HSE gives the EuZn2Sn2 (100) surface (P4/nmm) (4.5 Å thick) a calculated band gap of 0.00 eV.
r²SCAN gives Ca3MgO12 (C2) a calculated band gap of 3.13 eV.
DFT-LDA predicts that Ti4IrRh (P4/mmm) has a calculated band gap of 0.00 eV.
HSE predicts that TiNb2Mo4Ag (C2/m) has a calculated band gap of 0.00 eV.